β-Si3N4(0001) surface terminated with 6.0 NH2 and 6.0 NH per nm², band of the skeletal bend at CH bonded to two C and Ru (mixed with the antisymmetric Ru-C stretch of CH bonded to two C and Ru; one mode per cell) at the reacting site after the step N-H* + Ru(EtCp)(dmpd) → N-Ru(EtCp)* + Hdmpd (dmpd = 2,4-dimethylpentadienyl), 1.5 nm² surface cell by r2SCAN+rVV10 (remark: the product may have lower forms) => proportion of the band due to the named motion 54 %
unsupported 10-cation-layer slab model of the rutile (P42/mnm) TiO2 (001) surface, 2×2 surface cell, 2 × (3 oxygen atoms replaced by 2 nitrogen atoms) on each face per 84 Å² cell by r2SCAN+rVV10 (remark: not checked against measurements) => distance between cation planes 7 and 8, counting from the side with the higher vacuum potential 1.466 Å, distance between cation planes 8 and 9, counting from the side with the higher vacuum potential 1.670 Å, distance between cation planes 9 and 10, counting from the side with the higher vacuum potential 0.924 Å
4-atom Al cluster on bare C54 TiSi2, (001) face, without surface reaction by RPBE (remark: the same calculation in r2SCAN+rVV10 missed its lab check; the thin slab distorts; the surface is metastable, as it has a lower form) => heaped or upright minus flat-lying energy difference 0.99 eV
amorphous GaZnO_x (Ga/Zn = 1/2), Zn atom (bonded to 4 O; 3.00 Å from the defect) at interstitial H (charge -1; as H on metal; nearest metals Zn at 1.6 Å, Zn at 2.0 Å, Zn at 2.7 Å, Zn at 2.9 Å and Zn at 3.0 Å) by r²SCAN (remark: not checked against measurements; a learned potential made the glass; usually not the lowest form at this charge; includes a lasting rearrangement of the glass; without the cell's charged background, about 0.2 eV higher per unit of positive charge; with the core hole its sign may differ) => initial-state chemical shift of the Zn 1s binding energy from its mean in the defect-free film 0.15 eV, Zn 1s binding energy shift in the initial-state approximation, relative to the same atom without the defect 0.13 eV
aqueous-phase complex formation equilibrium [Co(H2O)6]³⁺ + C3H3N2⁻ ⇄ [Co(C3H4N2)(OH)(H2O)4]²⁺ + H2O, ligand, in any protonation state: imidazole by ωB97M-V/SMD//B3LYP-D4 with no outer waters (remark: this method missed its lab check; the method's mean absolute error on like measurements is 9.3 log units) => log K for binding at 25 °C 32.6, standard Gibbs free energy of reaction at 25 °C -186.3 kJ mol⁻¹
clean Ir(111) surface, surface Ir atom (bonded to 9 Ir, and to O of the adsorbate; 0.1 Å above the adsorbate-free surface's top heavy atom) beside intact adsorbed tBuOH, at a coverage of 0.98/nm² by r2SCAN ΔSCF on r2SCAN+rVV10 geometries (remark: its lab check passed, but had no case like this) => Ir 4f7/2 binding energy (referenced to the Fermi level, calibrated to one measured line) 60.61 eV, EB(Ir 4f7/2) − EB(substrate Ir 4f7/2) -0.20 eV, initial-state part of BE(Ir 4f7/2) − BE(substrate Ir 4f7/2) -0.21 eV, core-hole screening contribution to the Ir 4f7/2 BE shift relative to the substrate signal 0.01 eV
bare Cu(111), C atom (bonded to 2 C and Co, and to Cu of the surface) of intact adsorbed dicobalt hexacarbonyl tert-butylacetylene, coverage 0.67 per nm² by RPBE ΔSCF on r2SCAN+rVV10 geometries (remark: its lab check passed, but had no case like this; partly dissociated, with a bond stretched by over 18%) => C 1s binding energy (referenced to the Fermi level, calibrated to one measured line) 283.33 eV
α-MoO3 in Pnma, #62, Br-on-O substitution, at the 4c position, 1 × Mo at ⟨d⟩ = 1.67 Å, under the growth limit most favourable to the dopant (Δμ_Br = -1.08 eV, Δμ_O = -1.59 eV, zero = pure element) by r2SCAN+rVV10 with HSE06 band edges (remark: a lower state may be missing; not converged with the cell's size; not checked against measurements) => formation energy at the VBM for charge state +1 -0.22 eV, defect formation energy at mid-gap 1.41 eV
SiHI2* → SiI2* + H* on Ru/Si-terminated RuSi(110) (CsCl-type) with 10.3 Si per nm² already adsorbed, supercell area of 0.97 nm² by rev-vdW-DF2 (remark: this method missed its lab check on clean surfaces' barriers; the saddle has no imaginary mode on a rigid slab; the barrier may be too low, as DFT didn't follow the whole path) => activation barrier relative to the adsorbed reactant 0.51 eV, ETS − E(separately adsorbed products) 1.19 eV, TS energy shift, covered minus clean surface, gas-referenced 0.71 eV
fluorinated m-HfO2(-111) slab with 18.3 F atoms per nm² of surface, In atom (bonded to 2 C, and to F of the surface) of intact adsorbed InMe3, at a coverage of 0.76/nm² by r2SCAN+rVV10 (remark: the surface is metastable, as it has a lower form; partly dissociated, with a bond stretched by over 18%; at best metastable, as a reacted form is lower; a bond of the surface opens) => In–C bond length 2.12 Å, d(In–F_surf) 2.27 Å, height along the surface normal, measured from the adsorbate-free slab's topmost heavy atom 1.9 Å
HF-induced splitting of SiH(GeH3)2-OH (SiGe model cluster) at its Si–O bond under aqueous conditions, 3 additional explicit H₂O, etchant at 1 mol L⁻¹, associative reaction path by ωB97M-V/SMD//B3LYP-D4 (remark: this method missed its lab check) => electronic part (gas phase) of the Gibbs activation barrier at 25 °C 37.2 kJ mol⁻¹, solvation part of ΔG_act (continuum model, T = 25 °C) -38.3 kJ mol⁻¹, vibrational zero-point term in the activation Gibbs energy at T = 25 °C 4.1 kJ mol⁻¹, ΔH_therm contribution to ΔG‡(25 °C) -2.8 kJ mol⁻¹, entropic component of the activation free energy (−TΔS, 25 °C) 57.2 kJ mol⁻¹
4H-SiC, Mg-on-Si substitution complexed with a B-on-Si substitution, 4H polytype, charge -2, spin 1/2, on the quasi-cubic site of Si and the quasi-cubic site of Si, about C1 symmetry, nucleus: Mg with 4 C at 2.07 to 2.20 Å, part of the defect, 2.2 Å from the atom with the most spin by DD-PBE0 on HSE06 geometries => ²⁵Mg NQCC 13.7 MHz, Voronoi spin population of the atom 0.061 electrons